Simulation summary

With rev-vdW-DF2, we obtain for substitutional F at a lattice site 3.9 Å below the stepped Ru(10-15) surface (remark: this method missed its lab check on pure metals) a substitution energy of F for Ru (F referenced to gas-phase HF minus ½ H2, Ru to solid Ru) of 4.42 eV.

Calculations on one tin atom incorporated in gamma-phase TiAl at the aluminum lattice site 5.5 Å below the (110) surface terminated by aluminum (Miller indices refer to the four-atom cell) with BEEF-vdW on rescaled rev-vdW-DF2 geometries (remark: the same calculation in rev-vdW-DF2 missed its lab check on pure metals) yield a substitution energy referenced to solid α-Sn and solid Al of 0.45 eV.

With r2SCAN+rVV10 on rescaled rev-vdW-DF2 geometries, we obtain for S substituting for one Sc atom at a depth of 0.2 Å in Al/Sc-terminated Al3Sc(111) (relaxed S position: off-site) (remark: the same calculation in rev-vdW-DF2 missed its lab check on pure metals) a substitution energy of S for Sc (S referenced to gas-phase H2S minus H2, Sc to solid Sc) of 0.80 eV and a segregation energy relative to the equivalent site 4.9 Å below the surface (negative if this site is favored) of -2.00 eV.

With DFT-r2SCAN, we obtain for Mg on Ta's site in amorphous Ta50Si20N30 (mean over sites) (remark: not checked against measurements; a learned potential made the glass) a substitution energy with bulk Mg and bulk Ta as reference states of 0.79 eV.

With rev-vdW-DF2, we obtain for C substituting for one Co atom at a depth of 4.1 Å in Al/Co-terminated CoAl(110) (relaxed C position: off-site) (remark: this method missed its lab check on pure metals) a substitutional incorporation energy of C from CH4 gas, with 2 H2 released and the displaced Co placed in ferromagnetic solid Co of 5.17 eV.

With BEEF-vdW on rescaled rev-vdW-DF2 geometries, we obtain for the C_Ni defect 1.7 Å beneath the Ni/Si-terminated (111) surface of NiSi (indexed with b < a < c, C off-site after relaxation) (remark: the same calculation in rev-vdW-DF2 missed its lab check on pure metals) a substitutional incorporation energy of C from CH4 gas, with 2 H2 released and the displaced Ni placed in ferromagnetic solid Ni of 3.61 eV and a segregation energy relative to the equivalent site 4.0 Å below the surface (negative if this site is favored) of -0.54 eV.

With BEEF-vdW on rescaled rev-vdW-DF2 geometries, we obtain for F in place of one Mo atom 4.4 Å below the Mo(110) surface (F relaxes off the site) (remark: the same calculation in rev-vdW-DF2 missed its lab check on pure metals) a substitution energy of F for Mo (F referenced to gas-phase HF minus ½ H2, Mo to solid Mo) of 3.83 eV.

Calculations on Sn substituting for one Ti atom at a depth of 4.7 Å in Si-terminated C54 TiSi2(111) (indexed with a < b < c) with RPBE on rescaled rev-vdW-DF2 geometries (remark: the same calculation in rev-vdW-DF2 missed its lab check on pure metals; the clean surface is partly reconstructed) yield a substitution energy referenced to solid α-Sn and solid Ti of 4.57 eV.

With rev-vdW-DF2, we obtain for Al-terminated Al3Ta(110) with one Ta atom 1.3 Å below the surface replaced by Sb (relaxed Sb position: off-site) (remark: this method missed its lab check on pure metals) a ΔE_sub (Sb from SbH3(g) − 3/2 H2(g), Ta to Ta(s)) of 0.23 eV and a segregation energy relative to the equivalent site 4.0 Å below the surface (negative if this site is favored) of -1.16 eV.

With BEEF-vdW on rescaled rev-vdW-DF2 geometries, we obtain for P substituting for one Co atom 4.0 Å beneath the (0001) surface of ferromagnetic Co (remark: the same calculation in rev-vdW-DF2 missed its lab check on pure metals) an incorporation energy of P in place of Co (P supplied by gaseous PH3 minus 3/2 H2, removed atom added to the ferromagnetic Co crystal) of -0.62 eV.

With BEEF-vdW on rescaled rev-vdW-DF2 geometries, we obtain for Cl in place of one Ir atom 4.4 Å below the Ir(111) surface (remark: the same calculation in rev-vdW-DF2 missed its lab check on pure metals) a substitution energy of Cl for Ir (Cl referenced to gas-phase HCl minus ½ H2, Ir to solid Ir) of 5.07 eV.

Calculations on substitutional Cl at the Al site 2.1 Å below the Al/Ru-terminated RuAl(110) surface with r2SCAN+rVV10 on rescaled rev-vdW-DF2 geometries (remark: the same calculation in rev-vdW-DF2 missed its lab check on pure metals; the slab may have a lower magnetic state) yield a substitution energy of Cl for Al (Cl referenced to gas-phase HCl minus ½ H2, Al to solid Al) of 5.10 eV and a segregation energy relative to the equivalent site 4.2 Å below the surface (negative if this site is favored) of -0.14 eV.